Simulation summary

crystal; space group; system; method; remark; Re–S nearest-neighbour bond length for charge +1 [Å]; Re off-site displacement, q = +1 [Å]; Re–S nearest-neighbour bond length for charge 0 [Å]; Re off-site displacement, q = 0 [Å]; Re–S nearest-neighbour bond length for charge -1 [Å]; Re off-site displacement, q = -1 [Å]
stibnite Sb2S3; Pnma; substitutional rhenium impurity at the antimony site (Re(Sb)), 4c Wyckoff site, 6 S neighbors, mean distance 2.84 Å; r²SCAN+rVV10; this charge state isn't settled; 2.25; 0.49; 2.42; 0.11; 2.39; 0.12